Calculated properties

* rhombohedral K8Na3Tl13 (space group No. 166), substitutional Cs impurity at the K site (Cs_{K}) (12-fold site), 1 out of 8: rMS-RPBEl density of electronic states g(E) within roughly 0.4 eV on either side of the Fermi level 0.449 states/eV per atom
* tetragonal HfPd9Sn2 (space group No. 123), substitutional As impurity at the Sn site (As_{Sn}), 1 out of 4: HISS density of electronic states g(E) within roughly 0.4 eV on either side of the Fermi level 0.217 states/eV per atom
* cubic Zr4N (space group No. 221): DFT-PBEsol density of electronic states g(E) within roughly 0.4 eV on either side of the Fermi level 0.842 states/eV per atom
* orthorhombic Ag3ZrSe4 (space group No. 42): DFT-r2SCAN density of electronic states g(E) within roughly 0.4 eV on either side of the Fermi level 0.636 states/eV per atom